DFT results

| formula | symmetry | system | theory | result |
|---|---|---|---|---|
| Fe3Rh | Fm-3m | - | PBEsol | atomic volume 12.1 Å³/atom |
| CeCO | C2/m | - | PBEsol | electronic DOS in a window of about ±0.2 eV centered on the Fermi energy 1.496 states/eV per atom |
| intermetallic TiNb2Ru4Al | R-3m, #166 | - | PBEsol | lowest ω_opt(Γ) (< 0 if imaginary) 129.1 cm-1 |
| 9R-RuBaO3 | R-3m, #166 | biaxially strained by +1% in the (0001) plane | r²SCAN | computed energy band gap 0.00 eV |
| vanadium silicide (VSi) | P2_13, #198 | - | PBEsol | ν_VRH 0.294; vL (polycrystal) 7.863 km/s; transverse sound velocity vt of the polycrystalline aggregate 4.244 km/s; Debye characteristic temperature from elastic data 601.0 K |
| Ga4BP5 | I-4m2, #119 | - | PBEsol | bulk modulus B 96 GPa |
| W2S2SeTe | P3m1 | -3% biaxial strain in the (0001) plane | MACE-MPA-0+D3(BJ) (machine-learned potential) | atomic volume 19.3 Å³/atom |
| HgSnSTe | P4/mmm | on the lattice of PbSnSTe | r²SCAN | electronic DOS in a window of about ±0.2 eV centered on the Fermi energy 0.285 states/eV per atom; average Fermi velocity 7.420 10⁵ m/s |